## a-InGaZnO4 at a low density of 4.75 g/cm³, Ga atom (bonded to 4 O at 1.82 to 1.87 Å), defect-free, melt-quenched sample 4
r²SCAN with semicore states results
remark: such values missed their lab check; a learned potential made the glass
quadrupole coupling C_Q of ⁷¹Ga: 11.1 MHz